DFT results

ErNi4As2 in P42/mnm by DFT (r2SCAN) → critical temperature T<sub>c</sub> (Coulomb pseudopotential μ* = 0.10, 4f moments excluded) 0.00 K, critical temperature T<sub>c</sub> (Coulomb pseudopotential μ* = 0.16, 4f moments excluded) 0.00 K
RhSnTb in P-62m, #189 by DFT (r2SCAN) → critical temperature T<sub>c</sub> (Coulomb pseudopotential μ* = 0.10, 4f moments excluded) 2.1 K, critical temperature T<sub>c</sub> (Coulomb pseudopotential μ* = 0.16, 4f moments excluded) 0.99 K
TbNi4Si in Cmmm, #65 by DFT (r2SCAN) → critical temperature T<sub>c</sub> (Coulomb pseudopotential μ* = 0.10, 4f moments excluded) 0.00 K, critical temperature T<sub>c</sub> (Coulomb pseudopotential μ* = 0.16, 4f moments excluded) 0.00 K
Er3Ir3Ga8 in Immm by DFT (r2SCAN) → critical temperature T<sub>c</sub> (Coulomb pseudopotential μ* = 0.10, 4f moments excluded) 1.6 K, critical temperature T<sub>c</sub> (Coulomb pseudopotential μ* = 0.16, 4f moments excluded) 0.45 K